V2Pt9Zn in P4/mmm, neutral Pt vacancy (site 1 of 4), 48-atom cell, from the pure elements | PBEsol | defect formation enthalpy ΔH_f 1.50 eV